Simulation summary

[r2SCAN] Pd2Ag (space group I4/mmm): 4d orbital population per Pd atom (occupied states) = 9.4, palladium 4d band centre (filled states only, Fermi level at zero) = -2.13 eV, 4d orbital population per Ag atom (occupied states) = 9.8, silver 4d band centre (filled states only, Fermi level at zero) = -4.20 eV